* pristine platinum (111) substrate, F atom (bonded to Pt of the surface) of adsorbed atomic F, surface coverage 0.94 nm⁻²: RPBE ΔSCF on r2SCAN+rVV10 geometries (remark: not checked against measurements) F 1s BE shift (after adding the work function of the surface without adsorbates, reference: F attached to H in HF vapor) -7.32 eV
* unfunctionalized (0001) face of hexagonal La2O3, F atom (bonded to 3 La of the surface) of reacted F2 (split into 2 × F (on La)), surface coverage 0.83 nm⁻²: PBEsol ΔSCF on r2SCAN+rVV10 geometries (remark: not checked against measurements; other products may be lower; a little less sure, as it converged slowly) F 1s binding energy minus that of F bonded to F in gaseous F2 -8.66 eV
* zircon (O4SiZr), N-on-O substitution paired with a F-on-O substitution, charge 0, atom: F with 1 Si at 1.71 Å and 2 Zr at 2.24 to 2.59 Å, part of the defect: r2SCAN ΔSCF (remark: such values missed their lab check, which had only other elements) F 1s XPS chemical shift vs. F on the O site (q = +1) -0.86 eV, initial-state component of the F 1s XPS chemical shift, referenced to fluorine substituting for oxygen in the +1 charge state -0.73 eV, core-hole screening contribution to the F 1s binding-energy shift with respect to substitutional F_O with charge +1 -0.13 eV
* NH2/H-terminated AlN(10-10) (one NH2 on each top-layer Al, one H on each top-layer N), F atom (bonded to W; one of 6 alike) of intact adsorbed WF6, surface coverage 1.08 nm⁻²: r2SCAN ΔSCF on r2SCAN+rVV10 geometries (remark: not checked against measurements; at best metastable, as a reacted form is lower; a bond of the surface opens) EB(F 1s) − EB(F 1s, F bonded to W in WF6 gas) -5.00 eV, F 1s binding-energy shift excluding final-state relaxation, relative to F bound to W in gaseous WF6 -3.75 eV, core-hole screening part of the F 1s CLS relative to F bonded to W in an isolated WF6 molecule -1.25 eV
* OH-terminated amorphous HfO2 (6.7 OH nm⁻²), F atom (bonded to C, and to Hf of the surface) of intact adsorbed CF2, surface coverage 0.84 nm⁻²: HSE06 ΔSCF on r2SCAN+rVV10 geometries (remark: not checked against measurements; one small patch, and a learned potential made the glass; partly dissociated, with a bond stretched by over 18%; at best metastable, as a reacted form is lower; a bond of the surface opens) EB(F 1s) − EB(F 1s, F bonded to C in CF2 gas) -5.82 eV
* bare anatase TiO2(101), F atom (in C4F6; bonded to C; F-C 1.30 Å) of reacted hexafluorobutadiene (rearranged), coverage 0.86 per nm²: r2SCAN ΔSCF on r2SCAN+rVV10 geometries (remark: not checked against measurements; other products may be lower) core-level F 1s binding-energy shift relative to F bonded to C in gaseous C4F6, F-C 1.35 Å 0.67 eV, initial-state part of the F 1s shift (relative to F bonded to C in gaseous C4F6, F-C 1.35 Å) 1.59 eV, final-state (screening) part of the F 1s shift (relative to F bonded to C in gaseous C4F6, F-C 1.35 Å) -0.92 eV
* Si0.5Ge0.5(100)-(2×1), with one Cl on each dimer atom, F atom (bonded to Si and Ge of the surface) of reacted XeF2 (split into Xe (with no bond to the surface), F (on Ge and Si) and F (on Si)), coverage 0.82 per nm²: r2SCAN ΔSCF on r2SCAN+rVV10 geometries (remark: not checked against measurements; one random arrangement of the alloy; other products may be lower) EB(F 1s) − EB(F 1s, F bonded to Xe in XeF2 gas) 0.57 eV, F 1s binding-energy shift excluding final-state relaxation, relative to F bound to Xe in gaseous XeF2 2.53 eV, core-hole screening part of the F 1s CLS relative to F bonded to Xe in an isolated XeF2 molecule -1.96 eV
* pristine tantalum (110) substrate, F atom (bonded to 3 Ta of the surface; one of 2 alike) of reacted XeF2 (split into Xe (with no bond to the surface) and 2 × F (on Ta)), surface coverage 0.81 nm⁻²: r2SCAN ΔSCF on r2SCAN+rVV10 geometries (remark: not checked against measurements; other products may be lower) F 1s BE shift (after adding the work function of the surface without adsorbates, reference: F attached to Xe in XeF2 vapor) -1.05 eV, F 1s BE shift, initial-state part (adsorbate-free surface WF added, reference: F bonded to Xe in gas-phase XeF2) 1.74 eV, F 1s BE shift due to final-state effects, referenced to F bound to Xe in XeF2 vapor (WF of the adsorbate-free surface added to the BE) -2.79 eV
* a-SiO2 with CH3 bonded to surface Si at 4.1 groups/nm², F atom (bonded to Si of the surface) of reacted hexafluorobutadiene (split into C5H3F5 (with CH3 from the slab, with no bond to the surface) and F (on Si)), surface coverage 0.69 nm⁻²: r2SCAN ΔSCF on r2SCAN+rVV10 geometries (remark: not checked against measurements; one small patch, and a learned potential made the glass; other products may be lower) core-level F 1s binding-energy shift relative to F bonded to C in gaseous C4F6, F-C 1.35 Å -1.36 eV, initial-state part of the F 1s shift (relative to F bonded to C in gaseous C4F6, F-C 1.35 Å) -1.01 eV, final-state (screening) part of the F 1s shift (relative to F bonded to C in gaseous C4F6, F-C 1.35 Å) -0.35 eV
* wurtzite OZn, F-on-O substitution paired with an Ag-on-Zn substitution, charge 0, atom: F with 3 Zn at 2.07 to 2.09 Å and 1 Ag at 2.55 Å, part of the defect: HSE06 ΔSCF on r2SCAN geometries (remark: such values missed their lab check, which had only other elements) F 1s XPS chemical shift vs. F on the O site (q = +1) -0.66 eV
* bare monoclinic-phase ZrO2 (-111) substrate, F atom (bonded to B, and to Zr of the surface; one of 2 alike) of intact adsorbed BF3, surface coverage 0.75 nm⁻²: HSE06 ΔSCF on r2SCAN+rVV10 geometries (remark: not checked against measurements) EB(F 1s) − EB(F 1s, F bonded to B in BF3 gas) -3.69 eV
* zinc-blende ZnS(110) with mixed molecular and dissociated H2S, one per top Zn, one third as SH and H, F atom (in F5W; bonded to W; F-W 1.88 Å) of the adsorbed product of the step S-H* + WF6 → S-WF5* + HF, surface coverage 0.82 nm⁻²: HSE06 ΔSCF on r2SCAN+rVV10 geometries (remark: not checked against measurements; the surface is metastable, as it has a lower form; the product may have lower forms; less sure, as electrons probably drifted into a level that the hole pulls down) EB(F 1s) − EB(F 1s, F bonded to W in WF6 gas) -4.23 eV